At the HISS level, a substitutional Cr impurity at the vanadium site in TiVO4 (Pca21) (Cr doping level: 12.5%) (remark: doubtful: the cells may differ in a second way, such as a distortion that only some of them made, so their differences needn't come from the stated change) shows a computed largest eigenvalue gap in the neighborhood of the Fermi level of 3.449 eV and a computed E_gap (HOMO-LUMO) of 3.449 eV.
According to HSE06, a neutral La vacancy defect in LaZnHfAs3 (P21/m) (24-atom supercell) has a near-Fermi-level density of states (DOS, window half-width ≈ 0.4 eV) of 0.248 states/eV per atom.
At the r2SCAN level, the (001) Pd2B surface (Pnnm) (4.7 Å thick film) shows a ⟨dNN⟩ of 2.050 angstrom, a z_max − z_min of the slab's atomic positions of 2.987 angstrom and a shortest interatomic distance of 2.032 angstrom.
According to r2SCAN+SOC, the (101) Cs2PoCl2Br4 surface (I4/mmm) (18.8 Å thick film) has an electron affinity of 4.25 eV.
According to HSE06, InAl3P3Sb (R3m) has a computed largest eigenvalue gap in the neighborhood of the Fermi level of 1.128 eV and a computed E_gap (HOMO-LUMO) of 1.128 eV.
According to mBEEF, the (110) Hf2CN surface (P4/nmm) (11.4 Å thick film) (remark: doubtful: it includes the strain energy of another functional's geometry) has a surface formation energy of 1.57 J/m2.
At the r2SCAN level, the (10-10) WNi2 surface (P6/mmm) (14.0 Å thick film) shows a computed VBM–CBM gap of 0.00 eV.
According to HSE06, MnGe4Se5 (I4) has a total magnetic moment per atom of 0.50 μ_B/atom.
According to PBEsol, NaMg7C12 (P-1) (two solute atoms far from each other) has a pair interaction energy (negative = attractive) of -0.220 eV.
At the r2SCAN level, YPd4Al3 (R-3m) shows a near-Fermi-level density of states (DOS, window half-width ≈ 0.4 eV) of 0.384 states/eV per atom.
According to MS-PBEl, the (110) WRh surface (P4/mmm) (5.8 Å thick film) (remark: doubtful: it includes the strain energy of another functional's geometry) has a surface formation energy of 3.47 J/m2.
According to MEAM (force field), the (10-11) Ti6Co7 surface (R-3m) (12.1 Å thick film) has a surface formation energy of 2.78 J/m2.
According to PBEsol+DMFT, the (100) surface of LaRhGa (P4/nmm) (6.4 Å film) has a largest paramagnetic-state d-shell local moment at long times of 0.041 μ_B, an instantaneous d-shell moment (maximum over sites) of 1.204 μ_B and a m*/m_band of 1.023.
According to r2SCAN, a substitutional Se impurity at the Te site in Ba2CuTeO6 (I4/mmm) (1 in every 4 substituted) has a length of lattice vector a of 5.582 angstrom, a unit-cell edge length c of 8.598 angstrom, a doped-site bond distance d_avg, averaged over the 6 nearest neighbours of 1.840 angstrom and a relative variation of the volume per atom of -1.543 %.
According to r2SCAN+D3(BJ)-ATM, the (110) TiIrCuAl surface (F-43m) (8.5 Å thick film) has a near-Fermi-level density of states (DOS, window half-width ≈ 0.2 eV) of 0.670 states/eV per atom.
At the r2SCAN level, a neutral Pt antisite on the Ag site in PtAgCu6 (P4/mmm) (32-site supercell, all Δμ = 0 relative to the elemental phases) shows a defect formation enthalpy ΔHf of -1.08 eV.
According to PBEsol, CuAgB2F10 (P4) has a total magnetic moment per atom of 0.07 μ_B/atom.
According to PBEsol, TaIrRh (P63/mmc) has a bulk modulus B of 301 GPa.
According to LDA, the (001) K2IrBr6 surface (C2/m) (17.8 Å thick film) has a computed VBM–CBM gap of 0.00 eV.
At the r2SCAN level, Cd7ZnSe8 (Cm) shows a length of lattice vector a of 29.06 angstrom, a b of 4.289 angstrom and a unit-cell edge length c of 7.449 angstrom.
At the r2SCAN+D3(BJ) level, a substitutional Sb impurity at the Se site (site 2 of 4) in 6R-TaSe2 (1 in every 16 substituted) shows a substitution energy E_sub of 2.29 eV.
At the HSE06 level, O substituting for B in YIr4B4 (P42/n) (1 in 16) shows a near-Fermi-level density of states (DOS, window half-width ≈ 0.4 eV) of 0.268 states/eV per atom.
According to rVV10, a neutral S vacancy defect (next to 1 Pt and 2 Sn) in TiSn2PtS8 (P2/m) (24-atom supercell) has a near-Fermi-level density of states (DOS, window half-width ≈ 0.4 eV) of 0.240 states/eV per atom.
According to PBEsol, the (10-10) surface of Ba2MgAu6Si (R-3m) (7.8 Å film) has a near-Fermi-level density of states (DOS, window half-width ≈ 0.2 eV) of 0.352 states/eV per atom.
At the r2SCAN level, a neutral Pt vacancy (site 1 of 4) in TiPt9Pd2 (P4/mmm) (24-atom cell) shows an average outward movement of the atoms coordinating the defect site of -0.043 angstrom and a largest atomic shift in the host crystal of 0.066 angstrom.
At the r2SCAN level, a neutral Nb antisite on the Ti site in TiNbFe4 (F-43m) (24-site supercell, all Δμ = 0 relative to the elemental phases) (remark: doubtful) shows a defect formation enthalpy ΔHf of 0.53 eV.
At the PBEsol level, the (001) NaAsS2 surface (C2/c) (13.7 Å thick film) shows a surface formation energy of 0.20 J/m2.
According to GW (G0W0 from PBE), Li2BrI (Cm) has a computed minimum direct band gap of 6.164 eV.
According to r2SCAN, neutral interstitial Au in AuSnSb (F-43m) (24-site supercell, all Δμ = 0 relative to the elemental phases) has a defect formation enthalpy ΔHf of 0.85 eV.
According to r2SCAN, a substitutional Ga impurity at the Cd site (site 4 of 4) in ordered Cd0.8Hg0.2Se0.2Te0.8 (P1) (1 in every 12 substituted) has a substitution energy E_sub of 1.07 eV.
At the PBEsol+D3 level, ordered Cs0.5Rb0.5LiCdTe2 (C222) shows a bulk modulus B of 23 GPa.
According to r2SCAN+rVV10, the (100) ScNi2Al2 surface (P4/nmm) (5.7 Å thick film) has a surface formation energy of 1.96 J/m2.